DFT results

Si in place of Zr at the 180° domain wall on (010) in polar orthorhombic (Pca21) ZrO2, with the tetragonal pattern kept and the polar layers in register, charge 0, defect at (0, 0, 0) of the non-polar parent's cell, one defect per 54 Å² of wall, wall moving with oxygen staying in its cation tetrahedron; LDA on r²SCAN+rVV10 geometries (remark: not checked against measurements); pristine-wall migration barrier for the same area of wall: 0.174 eV
paired Sc_Al and O_N substituents at the 180° DW on (11-20) in wz-AlN, armchair inversion domain boundary, charge state +1, defect pair at (0.333, 0.667, 0) and (-0.333, 0.333, 0) in the nonpolar parent cell, wall area 107 Å² per pair, wall kept planar during motion; PBEsol on r²SCAN+rVV10 geometries (remark: not checked against measurements); pristine-wall migration barrier for the same area of wall: 1.873 eV
a proton bound to O at the 180° domain wall on (010) in polar orthorhombic (Pca21) Hf0.5Zr0.5O2, with the tetragonal pattern reversed and the polar layers in register, which is locally Pbca, cations ordered in planes that alternate along c, charge +1, defect at (0.25, 0.75, 0.25) of the non-polar parent's cell, 3-fold O site, one defect per 53 Å² of wall, wall moving with oxygen crossing the cation plane; PBEsol on r²SCAN+rVV10 geometries (remark: not checked against measurements); pristine-wall migration barrier for the same area of wall: 0.729 eV
La substituting for Zn at the 180° domain wall on (21-30) in wurtzite ZnO, IDB* inversion domain boundary, kinks every 2½ unit cells, wall step by motion of these kinks, defect charge +1, 1 defect per 89 Å² of wall; PBEsol on r²SCAN+rVV10 geometries (remark: not checked against measurements); pristine-wall migration barrier for the same area of wall: 0.482 eV
Gd substituting for Hf at a (011)-oriented head-to-tail 90° domain wall in ferroelectric orthorhombic HfO2 (Pca21), twin wall (a,b,c) → (a,c,b), defect of charge -1 at fractional coordinates (0.5, 0.5, 0) of the nonpolar parent phase, one per 74 Å² of wall, no oxygen leaves its cation tetrahedron as the wall moves; r²SCAN+rVV10 (remark: not checked against measurements); pristine-wall migration barrier for the same area of wall: 0.069 eV
La substituting for Hf at a (011)-oriented head-to-tail 90° domain wall in ferroelectric orthorhombic Hf0.5Zr0.5O2 (Pca21), a twin that exchanges b and c, by the operation (a,c,b), cations ordered in planes that alternate along a, charge -1, defect at (0, 0, 0) of the non-polar parent's cell, one defect per 75 Å² of wall, wall moving with oxygen staying in its cation tetrahedron; LDA on r²SCAN+rVV10 geometries (remark: not checked against measurements); pristine-wall migration barrier for the same area of wall: 0.088 eV
niobium substituted on the hafnium site at the 180° domain wall on (010) in ferroelectric Pca2_1 HfO2, tetragonal order parameter of equal sign on both sides, polar layers in registry, charge q = +1, defect at (0, 0, 0) referred to the nonpolar parent cell, 53 Å² of wall per defect, wall moves by O shifting within its tetrahedral cation cage; LDA on r²SCAN+rVV10 geometries (remark: not checked against measurements); pristine-wall migration barrier for the same area of wall: 0.191 eV
substitutional Y on the Hf site with a paired O vacancy at the 180° domain boundary on the (100) plane in polar Pca2₁ Hf0.5Zr0.5O2, with the tetragonal pattern reversed and the polar layers in register, cations ordered in planes that alternate along c, charge +1, defect at (0, 0, 0) and (-0.25, -0.25, 0.25) of the non-polar parent's cell, 3-fold O site, one defect per 51 Å² of wall, wall moving with oxygen crossing the cation plane; r²SCAN+rVV10 (remark: not checked against measurements); pristine-wall migration barrier for the same area of wall: 0.112 eV
Mg in place of Ti at the head-to-tail 90° domain wall on (101) in tetragonal PbTiO3, charge -2, defect at (0.5, 0.5, 0.5) of the non-polar parent's cell, one defect per 89 Å² of wall; PBEsol on r²SCAN+rVV10 geometries (remark: not checked against measurements; a lower bound); pristine-wall migration barrier for the same area of wall: 0.047 eV
aluminum substituted on the hafnium site at the 180° domain wall on (010) in ferroelectric Pca2_1 Hf0.5Zr0.5O2, with the tetragonal pattern reversed and the polar layers in register, which is locally Pbca, cations ordered in planes that alternate along c, at +1% biaxial strain across the polar axis, charge -1, defect at (0, 0, 0) of the non-polar parent's cell, one defect per 53 Å² of wall, wall moving with oxygen crossing the cation plane; HSE06 on r²SCAN+rVV10 geometries (remark: not checked against measurements); pristine-wall migration barrier for the same area of wall: 0.897 eV
Hf substituting for Al at the 180° domain wall on (10-10) in wurtzite AlN, zigzag inversion domain boundary IDB*, +4% biaxial strain in the basal plane, charge state +1, one defect per 94 Å² of wall area, wall kept planar as it moves; r²SCAN on r²SCAN+rVV10 geometries (remark: not checked against measurements); pristine-wall migration barrier for the same area of wall: 2.039 eV
substitutional Y on the Hf site with a paired O vacancy at the 180° domain boundary on the (100) plane in polar Pca2₁ HfO2, same tetragonal distortion in both domains, no polar-layer offset, q = +1, complex at nonpolar parent coordinates (0.5, 0, 0.5) and (0.25, -0.25, 0.75), 3-coordinate O site, 51 Å² of DW per complex, DW motion without O leaving its cation tetrahedron; r²SCAN on r²SCAN+rVV10 geometries (remark: not checked against measurements; depends on the cell's width); pristine-wall migration barrier for the same area of wall: 0.321 eV